free-standing (001) slab of polar orthorhombic (Pca21) Hf₀.₅Zr₀.₅O₂ with 6 cation layers, polar axis c, Hf and Zr in alternate planes, 1×2 cell, with 2 × (OH⁻ added on the positive face and H⁺ added on the negative face), doped with 2 N for O and 1 O vacancy per 53 Å² cell, dopants in the outermost cation layer at the polarization's negative face by one-shot HSE06 on r²SCAN+rVV10 orbitals and geometries (remark: not checked against measurements; includes a lasting rearrangement of the host) → ΔE_sol (reactant NH₃, product H₂O) 1.780 eV per N
T-phase (P42/nmc) HfO₂ (101) film with 6 layers of metal ions and vacuum on both sides, indexed on a 3.6 × 3.6 × 5.2 Å cell, bare, doped with 1 N for O and 1 F for O per 45 Å² cell, dopants in the second cation layer by PBEsol on r²SCAN+rVV10 geometries (remark: not checked against measurements; includes the doped film's leaving its phase) → solution energy (taking up HF and NH3 and giving off H2O) 0.836 eV per N, change in E_vac(dopant side) − E_vac(far side) due to doping -2.17 eV
free-standing (100) slab of polar orthorhombic (Pca21) ZrO₂ with 6 cation layers, polar axis c, 1×2 cell, bare, doped with 2 N for O and 1 O vacancy per 51 Å² cell, dopants in the outermost cation layer by LDA on r²SCAN+rVV10 geometries (remark: not checked against measurements; the doped film is only metastable) → ΔE_sol (reactant NH₃, product H₂O) 2.755 eV per N, change in E_vac(dopant side) − E_vac(far side) due to doping -0.54 eV